the study of a defect (r²SCAN, along one configuration coordinate) run on monoclinic Ag1 B1 O2 (space group Cc, no. 9), As-for-O substitution finished: full width at half-maximum (FWHM) of the defect-related PL band at room temperature = 0.47 eV, Huang-Rhys factor of the defect = 10.0
the study of a defect (r²SCAN, along one configuration coordinate) run on monoclinic Al1 Cd1 Cu1 S3 (space group Cm, no. 8), Na-for-Al substitution finished: full width at half-maximum (FWHM) of the defect-related PL band at room temperature = 0.17 eV
the study of a defect (r²SCAN+rVV10, along one configuration coordinate) run on beta-InSe, Pt-for-In substitution finished: full width at half-maximum (FWHM) of the defect-related PL band at room temperature = 0.30 eV, Huang-Rhys factor of the defect = 20.0
the study of a defect (r²SCAN, along one configuration coordinate) run on orthorhombic O2 Si1 (space group Ibam, no. 72), Fe-for-Si substitution finished: full width at half-maximum (FWHM) of the defect-related PL band at room temperature = 0.85 eV, Huang-Rhys factor of the defect = 11.4
the study of a defect (r²SCAN, along one configuration coordinate) run on cubic S2 Sn1 (space group Fd-3m, no. 227), P-for-S substitution finished: full width at half-maximum (FWHM) of the defect-related PL band at room temperature = 0.35 eV, Huang-Rhys factor of the defect = 17.8
the study of a defect (r²SCAN+rVV10, along one configuration coordinate) run on monoclinic As2Se3 (space group P2_1/c, no. 14), Sn-for-As substitution finished: full width at half-maximum (FWHM) of the defect-related PL band at room temperature = 0.34 eV, Huang-Rhys factor of the defect = 23.4
the study of a defect (r²SCAN, along one configuration coordinate) run on monoclinic Li5 O5 Ta1 (space group C2/m, no. 12), W-for-Ta substitution finished: full width at half-maximum (FWHM) of the defect-related PL band at room temperature = 0.76 eV, Huang-Rhys factor of the defect = 11.4
the study of a defect (r²SCAN, along one configuration coordinate) run on Hf2(CN2)N2 (space group P-3m1), Bi on Hf's site finished: full width at half-maximum (FWHM) of the defect-related PL band at room temperature = 0.50 eV, Huang-Rhys factor of the defect = 11.7
the study of a defect (r²SCAN, along one configuration coordinate) run on tetragonal O10 Sr4 Ti3 (space group I4/mmm, no. 139), K-for-Sr substitution finished: full width at half-maximum (FWHM) of the defect-related PL band at room temperature = 0.60 eV, Huang-Rhys factor of the defect = 13.3
the study of a defect (r²SCAN+rVV10, along one configuration coordinate) run on monoclinic Ag2 Cd1 S1 Se3 Si1 (space group Cm, no. 8), As-for-S substitution finished: full width at half-maximum (FWHM) of the defect-related PL band at room temperature = 0.25 eV, Huang-Rhys factor of the defect = 7.3
the study of a defect (r²SCAN+rVV10, along one configuration coordinate) run on tetragonal C1 O2 (space group P4_2/mnm, no. 136), B-for-C substitution (remark: relaxed again to a volume 9% smaller than its try's) finished: full width at half-maximum (FWHM) of the defect-related PL band at room temperature = 0.39 eV, Huang-Rhys factor of the defect = 3.3
the study of a defect (r²SCAN+rVV10, along one configuration coordinate) run on rhombohedral C60 polymer (C) (space group R-3m), Al on C's site finished: full width at half-maximum (FWHM) of the defect-related PL band at room temperature = 0.15 eV
the study of a defect (r²SCAN+rVV10, along one configuration coordinate) run on monoclinic Cd2 Hg1 Se3 (space group Cc, no. 9), Cu-for-Hg substitution finished: full width at half-maximum (FWHM) of the defect-related PL band at room temperature = 0.21 eV
the study of a defect (r²SCAN, along one configuration coordinate) run on m-ZrO2, Ca-for-Zr substitution finished: full width at half-maximum (FWHM) of the defect-related PL band at room temperature = 0.74 eV, Huang-Rhys factor of the defect = 21.2
the study of a defect (r²SCAN, along one configuration coordinate) run on alpha-Si3N4, Be-for-Si substitution finished: full width at half-maximum (FWHM) of the defect-related PL band at room temperature = 0.61 eV, Huang-Rhys factor of the defect = 6.6
the study of a defect (r²SCAN, along one configuration coordinate) run on orthorhombic Li2 O1 (space group Pnma, no. 62), Sb-for-O substitution finished: full width at half-maximum (FWHM) of the defect-related PL band at room temperature = 0.70 eV, Huang-Rhys factor of the defect = 14.3